formula	space group	system	theory	remark	result
gas-phase dissociative electron attachment e⁻ + Si(GeH3)(NMe2)3 → Si(GeH3)(NMe2)2⁻ + NMe2	-	-	ωB97M-V//ωB97X-D3(BJ)	not checked against measurements	Eth (thermochemical, 0 K) 2.60 eV
monoclinic HfO2(-111) fluorinated to 18.3 F atoms/nm²	-	surface Hf atom (bonded to 5 F and 2 O, and to Cl of the adsorbate; 1.1 Å below the adsorbate-free surface's top heavy atom) beside intact adsorbed AlCl3, θ = 0.76 nm⁻²	r2SCAN ΔSCF on r2SCAN+rVV10 geometries	its lab check passed, but had no case like this; the surface is metastable, as it has a lower form; a bond of the surface opens; less sure for a transition metal in a compound	initial-state Hf 4f7/2 chemical shift referenced to the substrate signal 1.81 eV
reaction Ni(Cp)* → Ni(cyclo[CCHCHCHCH])* + H* on Al-terminated Ni2Al3(10-11)	-	-	RPBE//rev-vdW-DF2	-	energy barrier for the surface reaction from the adsorbed initial state 1.71 eV
amorphous In-Zn mixed oxide with a molar In-to-Zn ratio of 1:5	-	Zn atom (neighbours O at 1.97, 1.98 and 2.01 Å; H at 1.64 Å; nearest metal Zn at 2.93 Å; 1.64 Å from the defect) at an O vacancy holding one H (charge -1; as H on metal; the missing O was bonded to 2 In and 2 Zn; nearest metals Zn at 1.8 Å, Zn at 2.0 Å, In at 2.3 Å, In at 2.7 Å and Zn at 3.4 Å)	HSE06 ΔSCF on r2SCAN geometries	not checked against measurements; a learned potential made the glass; it may ionize in a larger cell; metals trap two of the electrons, and in HSE06 such forms are almost never as stable as charge +1; without the cell's charged background, about 0.2 eV higher per unit of positive charge	EB(Zn 2p) − ⟨EB(Zn 2p, defect-free film)⟩ 0.02 eV
subsurface C interstitial at the Al-terminated Al3Ti(110) surface	-	1.4 C/nm², most stable site at a depth of 2.15–5 Å	rev-vdW-DF2	-	largest atomic displacement in the host lattice 0.19 Å; elastic energy of the host crystal 0.28 eV
tetragonal (P42/nmc) Hf0.5Zr0.5O2 co-doped with 3.12 at.% Y and 3.12 at.% P (cation basis)	-	fully relaxed, single Hf15Zr15YPO64 SQS	DFT (LDA)	the same calculation in r2SCAN+rVV10 missed its lab check	energy relative to the polar orthorhombic Pca2_1 phase -38.6 meV per formula unit
4H-SiC	-	complex formed by vanadium at the Si position and P at the C position, 4H polytype, charge 0, spin 1, on the quasi-cubic site of C and the quasi-cubic site of Si, about C3v symmetry, nucleus: Si with 4 C at 1.84 to 1.93 Å, 2.69 Å from the atom with the most spin, mean of 3 alike	r2SCAN on HSE06 geometries	the isotropic part lacks core polarization	²⁹Si isotropic hyperfine coupling constant -15.6 MHz; anisotropic HF interaction constant b for ²⁹Si (defined by A∥ = a + 2b) -0.69 MHz
a shorted capacitor of polar (Pca21) HfO2 (001) between W(110) electrodes	-	8 cation planes thick, bcc W strained to fit the film, abrupt single-domain model, polarization counted from cubic fluorite	RPBE on r2SCAN+rVV10 geometries	not checked against measurements	internal electric field along the film normal (positive along the polarization) 2.6 MV/cm
bond-breaking step that turns adsorbed Hf(NH)Cl2 into adsorbed Hf(NH)Cl plus chlorine adatom on Hf/N-terminated HfN(100)	-	-	RPBE//rev-vdW-DF2	this method puts whole depositions too far uphill	energy of reaction with all species adsorbed separately -0.19 eV
amorphous In-Ga mixed oxide with a molar In-to-Ga ratio of 2:1	-	O atom (bonded to 3 In; 3.66 Å from the defect) at interstitial H (charge +1; as a hydroxyl; nearest metals In at 2.6 Å, In at 2.8 Å, In at 2.8 Å, Ga at 3.3 Å and In at 3.6 Å)	LAK on r2SCAN geometries	such values missed their lab check; a learned potential made the glass; the sign means little, as η is near 1	¹⁷O quadrupolar coupling constant C_Q 2.94 MHz
stibnite (Sb2S3)	-	C at the S position, Wyckoff position 4c, coordinated by 3 Sb at an average distance of 2.72 Å	r2SCAN+rVV10 with HSE06 band edges	an unsure finite-size correction; such peaks were too low in GaN	peak emission energy Eem for hole capture at charge +5 (if radiative) 0.45 eV
cubic SiC (3C, F-43m) with 6.25% of the silicon atoms replaced by oxygen (3.0×10²¹ cm⁻³)	-	host at its undoped r2SCAN lattice constants, regularly spaced neutral dopants with local mm2 symmetry, without spin-orbit effects	LAK on r2SCAN geometries	not checked against measurements	calculated E − E_VBM of the second-lowest majority-spin impurity band in the gap, band average 0.64 eV; calculated lowest energy of the second-lowest majority-spin impurity band in the forbidden gap, measured from the valence-band maximum 0.50 eV; calculated upper band edge of the second-lowest majority-spin defect band in the gap, relative to the valence band top 0.83 eV; fractional occupancy of the second-lowest impurity band in the band gap, majority spin 100 %; O site projection of the second-lowest spin-majority in-gap defect band 22 %; projection of the second-lowest majority-spin in-gap impurity band onto the atoms adjacent to O 45 %
Cu	Fm-3m, #225	ordered alloy with zirconium at a site fraction x = 1/16 on the copper sublattice, neutral Fmmm Cu15Zr cell, [110] uniaxial tensile loading, all other stresses relaxed to zero	RPBE	-	σ_true (tension, ε = 10%) 2.16 GPa
gaseous Cr(CO)4(CNMe)	-	name: tetracarbonyl(methyl isocyanide)chromium	G0W0@ωB97X-D3(BJ)//ωB97X-D3(BJ)	not checked against measurements	binding energy of occupied level 1, counted from the highest, with levels of like energy grouped 7.1 eV; binding energy of occupied level 2, counted from the highest, with levels of like energy grouped 7.3 eV; binding energy of occupied level 3, counted from the highest, with levels of like energy grouped 12.9 eV; binding energy of occupied level 4, counted from the highest, with levels of like energy grouped 13.1 eV; binding energy of occupied level 5, counted from the highest, with levels of like energy grouped 13.1 eV; binding energy of occupied level 6, counted from the highest, with levels of like energy grouped 13.5 eV
amorphous In-Ga-Zn oxide (In:Ga:Zn = 3:2:1)	-	O atom (bonded to 1 In, 1 Ga and 1 Zn at 1.85 to 2.03 Å), defect-free, quenched sample 6	HSE06 on r2SCAN geometries	such values missed their lab check; a learned potential made the glass	¹⁷O quadrupolar coupling constant C_Q 5.83 MHz
LaAlO3 glass	-	reaction Al-O + H2O → Al-OH + H-O of one molecule with one Al-O bond, scission of one typical 1.78 Å bond, first shell of attacked Al: 4 O, of departing O: 2 Al + 1 La, O-centered angles involving this bond 114° and 122°	r2SCAN+rVV10	barely checked against measurements; a learned potential made the glass; probably about 0.2 eV too low, to judge by coupled cluster on molecules; the search is unsure in glasses with a metal	transition-state energy relative to the gas-phase molecule and pristine glass 1.09 eV
FeSi2 (iron silicide)	P4/mmm, #123	chemical (antisite) disorder, order parameter η = 0.74 (η = 1 ordered, η = 0 random), parallel initial spins, ions fixed, isotropic average, Mott two-current model (channel conductivities added)	PBEsol + Kubo-Greenwood	not checked against measurements; spin mixing could raise it; the true value may be far higher, owing to localization; the host has few or slow carriers, so it may be off severalfold; not fully relaxed	ρ_res 339 μΩ-cm
amorphous In-Ga-Zn oxide (In:Ga:Zn = 1:1:2)	-	Zn atom (bonded to 4 O; 3.07 Å from the defect) at an O vacancy (charge 0; the missing O was bonded to 2 Ga and 1 Zn; nearest metals Zn at 1.5 Å, Ga at 1.8 Å, Ga at 2.1 Å, Zn at 3.1 Å and Zn at 3.3 Å)	HSE06 on r2SCAN geometries	such values missed their lab check; a learned potential made the glass; includes a lasting rearrangement of the glass	zinc-67 quadrupolar coupling C_Q -17.9 MHz
bare Ta(110)	-	N atom (bonded to 2 C and Si, and to Ta of the surface) of intact adsorbed SiMe3(NMe2), coverage 0.81 per nm²	r2SCAN ΔSCF on r2SCAN+rVV10 geometries	not checked against measurements	core-level N 1s binding-energy shift (relative to N bonded to 2 C and Si in gaseous SiMe3(NMe2), after adding the adsorbate-free surface's work function) 0.87 eV; initial-state N 1s CLS (ref.: N bonded to 2 C and Si in gas-phase DMATMS, work function Φ of the adsorbate-free surface added) 3.25 eV; N 1s XPS shift, final-state part (ref. N bonded to 2 C and 1 Si in SiMe3(NMe2) gas, Φ of adsorbate-free surface added) -2.38 eV
fluorinated bixbyite Y2O3(111) surface (3.1 bridging F/nm²)	-	C atom (in C5HF6O2; bonded to 3 F and C; C-F 1.33 to 1.38 Å, C-C 1.53 Å) of reacted hexafluoroacetylacetone (enol) (split into C5HF6O2 (on Y) and H (on O)), θ = 0.52 nm⁻²	r2SCAN ΔSCF on r2SCAN+rVV10 geometries	not checked against measurements; other products may be lower	initial-state part of the C 1s shift (relative to C bonded to 3 F and C in gaseous Hhfac, 1.32, 1.34, 1.35 and 1.54 Å from its heavy neighbours) 0.09 eV
Si(100)-(2×1):H (one H per dimer atom)	-	reaction Si-H* + Zr(NMe2)4 → Si-NMe2* + ZrH(NMe2)3 (ligand's swap with surface hydrogen), cell area 1.18 nm²	HSE06-D3(BJ)//r2SCAN+rVV10	its k-points omit Γ, so the gap may be too wide	calculated E_gap (thin slab, incl. surface states, before reaction) 2.12 eV; E_HOMO − E_vac of the slab before the reaction step -5.50 eV; E_LUMO of the slab vs. vacuum (before the step) -3.38 eV; calculated thin-slab band gap including surface states after the reaction and removal of any gaseous product 2.05 eV; post-reaction HOMO level of the slab relative to E_vac (any gaseous by-product removed) -5.17 eV; lowest unoccupied eigenvalue of the final-state slab (E_vac = 0, any gas-phase product removed) -3.12 eV
α-cristobalite SiO2(101) surface with 4.9 single silanol groups per nm²	-	band of the Mo-O stretch of OH bonded to Mo (one mode per cell) at the reacting site before the step O-MoCl3(OH)* + H2O → O-MoCl2(OH)2* + HCl (earlier: MoCl5 binds at O-H and loses Cl as HCl, then H2O replaces the grafted group's Cl with OH, releasing HCl), 1.6 nm² surface cell	r2SCAN+rVV10	not checked against measurements; less sure, as it couples to atoms that were held	per-cell infrared absorption intensity for light polarized normal to the surface 2.0 km/mol
the reaction Al(CH3CH(CH2)CH3)(CH3O)* → Al(CH3O)* + CH3CH(CH2)CH3* on Al-terminated D023-ZrAl3(110)	-	-	r2SCAN+rVV10//rev-vdW-DF2	this method puts whole depositions too far uphill	energy of reaction with all species adsorbed separately 0.77 eV
adsorbate-free InP(111)A in its (2×2) phase	-	reaction Ga(C2H5)3(g) → Ga(C2H5)2* + C2H5* (dissociative adsorption; Ga(C2H5)2 goes to the P atom and C2H5 to the In atom) at two bonded surface atoms (bare In and bare P), 1.80 nm² supercell	rev-vdW-DF2//r2SCAN+rVV10	r2SCAN+rVV10 missed its lab check on barriers	transition-state energy relative to the adsorbed state 0.16 eV; transition-state energy relative to the separated reactants -0.63 eV; reverse activation energy 0.68 eV; overall reaction barrier, maximum energy rise from any state to a subsequent state 0.16 eV